{"formula": "AlP:Si (F-43m, [Si] = 1.5×10²¹ cm⁻³, 6.25% of the Al sublattice)", "case": "periodic charge-neutral doping, pristine r2SCAN lattice constants, SOC not included", "xc": "HSE06 on r²SCAN geometries", "remark": "this method missed its lab check", "Fermi level position above the VBM [eV]": 2.707, "electron effective mass from the plasma frequency [m0]": 0.464, "unscreened plasma energy ħω_p [eV]": 2.13}
{"formula": "Si3Ge (P-4m2) with As on 0.521% of the Si sites (1.9×10²⁰ cm⁻³)", "case": "ordered alloy, periodic array of neutral dopants, site beside 2 Si and 2 Ge, at the undoped r2SCAN lattice, site symmetry mm2, no spin-orbit coupling", "xc": "r2SCAN", "remark": "the same calculation in HSE06 missed its lab check; another form is close in energy, and other methods may prefer it; the sampled k-points may miss some valleys", "Fermi level position above the VBM [eV]": 0.765, "electron effective mass from the plasma frequency [m0]": 0.461, "unscreened plasma energy ħω_p [eV]": 0.751}